| Crystal | Symmetry | Method | Plasma energy of the free electrons [eV] |
|---|---|---|---|
| Y$_2$AuAl | Amm2, orthorhombic | r²SCAN, from the optical spectrum | 3.29 |
| Pr$_3$Pd$_7$As$_4$ | C2/m, monoclinic | r²SCAN, from the optical spectrum | 2.60 |